DFT results

orthorhombic hafnium(IV) oxide [Pca21], vacancy–F defect pair (Vac_O–F_O), charge 0, spin 1/2, on the O site with 3 Hf at a mean 2.10 Å and the O site with 4 Hf at a mean 2.18 Å, about C1 symmetry, nucleus: Hf with 6 O at 2.09 to 2.23 Å, 3.33 Å from the atom with the most spin by PBEsol on HSE06 geometries (remark: hardly checked against measurements for such a metal; the electron may be partly the host's own; the orbital term is left out, and may be large; the isotropic part lacks core polarization) => isotropic ¹⁷⁷Hf hyperfine coupling a -7.09 MHz, axial ¹⁷⁷Hf hyperfine coupling b (A∥ = a + 2b) 4.85 MHz